First-principles data

C₁₄H₂₆MnO₂₀S₂ [P-1] by r2SCAN+U+rVV10 => S NQCC (absolute value) 3.43 MHz, highest-frequency S NQR line 1.85 MHz
CaF₆GaIn [P312] by r²SCAN => In NQCC (absolute value) 24.0 MHz, highest-frequency In NQR line 4.00 MHz, main component V_zz of the EFG tensor at Ga 0.74 ×10²¹ V/m², EFG asymmetry parameter η at the Ga site 0.00, Ga NQCC (absolute value) 3.06 MHz, highest-frequency Ga NQR line 1.53 MHz
C₁₂H₁₂CuN₁₀O₂ [P2₁/c] by r2SCAN+rVV10 => O NQCC (absolute value) 7.56 MHz, highest-frequency O NQR line 2.04 MHz
NaZr2VF11 [C2/m] by r2SCAN+U => Zr NQCC (absolute value) 27.9 MHz, highest-frequency Zr NQR line 7.55 MHz, main component V_zz of the EFG tensor at V 0.54 ×10²¹ V/m², EFG asymmetry parameter η at the V site 0.07, V NQCC (absolute value) 0.675 MHz, highest-frequency V NQR line 0.145 MHz